First-principles data

compound; space group; case; method; remark; conductance in the ballistic limit [G₀]; ballistic conductance per unit area [×10¹⁵ S/m²]; conductance per unit cross section relative to bulk in the ballistic limit; conductivity ratio σ/σ_bulk assuming equal, constant relaxation times; G↑/(G↑ + G↓) in the ballistic limit (↑ = majority spin) [%]
OsAl; Pm-3m, No. 221; freestanding 0.45-nm-diameter nanowire oriented along the [110] direction, 5 atoms per repeat, as Al3Os2, 300 K, current along the wire; RPBE on rescaled r2SCAN geometries; "not checked against measurements; partly reconstructed from the ideal cut"; 2.74; 1.31; 0.980; 0.734; 47